crystal, method, remark, reaction energy (each species adsorbed separately) [eV]
surface reaction SiI₃OCH(CH₃)₂(ads) → SiI₂OCH(CH₃)₂(ads) + I(ads) on C49-TiSi₂(021) with Si termination (lattice parameters a < c < b), rev-vdW-DF2, not checked against measurements, -1.43